orthorhombic CuTa2O6 in Immm | r2SCAN+U | magnetic moment per atom 0.00 Bohr magnetons per atom
rhombohedral Ti2V2Mo3 in R-3m | DFT-r2SCAN | magnetic moment per atom 0.45 Bohr magnetons per atom
monoclinic CsZnZrTe3 in P21/m | r2SCAN+rVV10 | magnetic moment per atom 0.00 Bohr magnetons per atom
orthorhombic CaCr2O(PO4)2 in Pnma | r2SCAN+U | magnetic moment per atom 0.43 Bohr magnetons per atom
orthorhombic KMnPuS3 in Cmcm | r2SCAN+rVV10 | magnetic moment per atom 0.00 Bohr magnetons per atom
triclinic C14H8CuN6O2 in P-1 | r2SCAN+rVV10 | magnetic moment per atom 0.03 Bohr magnetons per atom
rhombohedral Sc2CrAl3 in R-3m | DFT-r2SCAN | magnetic moment per atom 0.00 Bohr magnetons per atom
La6NiSb2 in P-62m | r2SCAN+rVV10 | magnetic moment per atom 0.11 Bohr magnetons per atom
monoclinic Sc6CuAl3 in P21/m | DFT-r2SCAN | magnetic moment per atom 0.11 Bohr magnetons per atom
Pu2Br2F3 in C2/m | r2SCAN+U | magnetic moment per atom 0.00 Bohr magnetons per atom
monoclinic Cs3Tl2NpSe6 in C2/m | r2SCAN+rVV10 | magnetic moment per atom 0.28 Bohr magnetons per atom
orthorhombic Ti3Co4Ge2Si2 in Immm | DFT-r2SCAN | magnetic moment per atom 0.00 Bohr magnetons per atom